Calculated properties

With GGA-PBEsol, we obtain for In1 Ir1 Li1 Ta1 [F4̄3m] a static k value of 33.4. With MACE-MPA-0 (machine-learned potential), we obtain for ordered GaAlTe₁.₅S₀.₅Se [P1] an enthalpy of formation of -0.55 eV atom⁻¹. With PBEsol on HSE06 bands + spin-orbit coupling, we obtain for Cs1 Sc1 Te2 [R3̄m] an electron mobility averaged over all directions at 300 K of 37.41 cm²/(V s), a 300 K electron mobility parallel to the basal plane of 41.23 cm²/(V s), a mobility of electrons parallel to the c axis at T = 300 K of 29.77 cm²/(V s), a directionally averaged hole mobility at 300 K of 74.19 cm²/(V s), a basal-plane hole mobility at 300 K of 103.1 cm²/(V s) and a mobility of holes in the c direction at 300 K of 16.34 cm²/(V s). Calculations on ordered AlP₀.₆₂₅Sb₀.₃₇₅ [Pm] (+2.25% biaxial strain parallel to (010)) with GGA-PBEsol yield a strain energy per atom of 10.35 meV/atom and an average in-plane stress (σxx + σyy)/2 (tensile > 0) of 3.119 GPa. With r²SCAN+SOC, we obtain for C1 Hf2 N2 Ti2 [Imm2] a V/N of 12.4 Å³ per atom. Calculations on hafnium diantimonide [P4/nmm] (+2.25% [110]/[001] shear strain) with WC yield a DOS near EF (about ±0.2 eV) of 0.367 states/eV per atom. With rev-vdW-DF2, we obtain for Lu3GaN [Pm-3m] a V/N of 19.2 Å³ per atom. With M08-HX, we obtain for Al3 As2 Sb1 [Imm2] (+4.5% (010) biaxial strain, out-of-plane dimension fixed) a calculated VBM–CBM gap of 3.66 eV. Calculations on ordered Hg₀.₈Zn₀.₂S [R3m] with GGA-PBEsol yield a Hill-averaged shear modulus GH of 17.41 GPa, a Young's modulus (Voigt–Reuss–Hill average) of 47.80 GPa, a c11 of 87.09 GPa, a c12 of 47.64 GPa, a c13 of 47.11 GPa and a c33 of 105.7 GPa. With BEEF-vdW, we obtain for ordered ZnTe₀.₇₅Se₀.₂₅ [Amm2] an average electron effective mass of 0.09 m_e. With PBEsol+DMFT, we obtain for C1 Mo2 N3 Ta2 [Pm] a largest long-lived d-shell local moment in the paramagnetic state of 0.076 Bohr magnetons, a maximum instantaneous local moment of a d shell of 1.678 Bohr magnetons and a m*/m_band of 1.073. With DSH, we obtain for Ag1 As1 Na2 S4 [I4̄] a calculated VBM–CBM gap of 3.15 eV. Calculations on Lu1 S3 Sc2 [P3̄m1] with HSE yield a c33 of 150.1 GPa, a c44 of 81.96 GPa, a Poisson's ratio (Hill) of 0.283, a polycrystalline longitudinal sound velocity of 5.703 km/s, a S-wave velocity of the polycrystalline material of 3.136 km/s and a Debye characteristic temperature from elastic data of 396.2 K. With DFT-LDA, we obtain for Cu2 Mg1 Se4 Sn1 [P4̄2m] a frequency of the lowest Γ-point optical mode (negative values denote imaginary frequencies) of 43.68 1/cm. Calculations on Al5 As1 Ga1 N5 [R3] with r²SCAN yield a S-wave velocity of the polycrystalline material of 4.953 km/s and a Debye characteristic temperature from elastic data of 712.2 K. With r²SCAN, we obtain for Be1 Cd4 S1 Se4 [R3m] a hole conductivity effective mass (directional harmonic mean) of 0.335 m_e. Calculations on ordered NaIn₀.₅Ga₀.₅S₂ [I4̄] with HSE06+BSE yield an index of refraction n at a wavelength of 589 nm accounting for electron-hole attraction of 2.387. Calculations on Au1 Ga1 La1 Mg1 [F4̄3m] with r²SCAN yield a volumetric mass density of 7.835 g/cc, a mean nearest-neighbour distance of 3.093 Å, a length of lattice vector a of 7.143 Å and an average distance from the Mg site to its 8 nearest neighbors of 3.093 Å. With SCAN, we obtain for Ni5CuAl4 [P4/mmm] (remark: doubtful: it includes the strain energy of another functional's geometry) an enthalpy of formation of -0.64 eV atom⁻¹. With PET-MAD-S 1.6 (machine-learned potential), we obtain for B1 Cu1 S1 Se1 [I2₁2₁2₁] a Hill-averaged shear modulus GH of 55.45 GPa, a Young's modulus (Voigt–Reuss–Hill average) of 140.3 GPa, a Poisson's ratio (Hill) of 0.265, a polycrystalline longitudinal sound velocity of 5.895 km/s, a S-wave velocity of the polycrystalline material of 3.332 km/s and a Debye characteristic temperature from elastic data of 443.4 K. With GGA-PBEsol, we obtain for Ag1 Ba1 Ge1 Na1 Se4 [I4̄] a V/N of 26.8 Å³ per atom. With rVV10, we obtain for Zr2Ti2Se3S5 [Cm] (remark: doubtful: the cell and its end members may not have kept one structure) an enthalpy of mixing ΔH_mix from the P2/m end members ZrTiS₄ and ZrTiSe₄ of 6.949 meV/atom. With mBJ, we obtain for Ge3 Si2 Sn1 [I4̄m2] (under uniaxial strain of +1% in the [001] direction) a calculated direct band gap of 0.775 eV. Calculations on CdPb2Se3 [P-3m1] with HSE yield an enthalpy of formation of -0.60 eV atom⁻¹. With r²SCAN, we obtain for CsAuC2 [P42/mmc] an enthalpy of formation of 0.05 eV atom⁻¹. Calculations on Ag4 Te4 Ti1 [I4̄2m] (-4.5% biaxial strain parallel to (110)) with GGA-PBEsol (remark: doubtful) yield a direction-averaged optical dielectric constant of 11.79 and a long-wavelength refractive index n∞ averaged over polarisation directions of 3.433. With PET-OMat-S+D3(BJ) (machine-learned potential), we obtain for HfSn2S4Se2 [P-3m1] (remark: without LO-TO splitting) a highest-frequency Γ mode without LO–TO splitting of 334 1/cm. With PBEsol+DMFT, we obtain for C3 Si2 Ti1 [P3m1] (under uniaxial strain of -2% in the [0001] direction) a largest long-lived d-shell local moment in the paramagnetic state of 0.000 Bohr magnetons and a maximum instantaneous local moment of a d shell of 1.464 Bohr magnetons. With GGA-PBEsol, we obtain for Cl4 Cs2 Sr1 [I4/mmm] a direction-averaged optical dielectric constant of 2.532, a long-wavelength refractive index n∞ averaged over polarisation directions of 1.591 and a signed birefringence (nε − nω) of 0.017. With GGA-PBEsol, we obtain for Al3 Zr4 [P6/mmm] a phonon-limited basal-plane resistivity at 300 K of 34.21 micro-ohm cm, a phonon resistivity ρph parallel to c at T = 300 K of 16.86 micro-ohm cm, an electron-phonon coupling constant λ of 0.356 and a conduction-electron mean free path at 300 K of 6.460 nm. As measured, it has a resistivity of 105.6 μΩ cm (293 K). With revM06, we obtain for Ga2 Ge1 Se1 [I4̄2d] (at a pressure of 4 GPa) a calculated direct band gap of 2.977 eV. With SevenNet-l3i5 (machine-learned potential), we obtain for Si2 Ti1 W1 [Imm2] a V/N of 14.7 Å³ per atom.